Task: estimate the revTPSS result for a substitutional Sb impurity at the Si site (Sb_Si) in Si2N2O [Cmc21] (1 in 12).
Answer: net spin magnetisation per cell 1 Bohr magnetons and largest local spin magnetic moment μ_spin 0.217 Bohr magnetons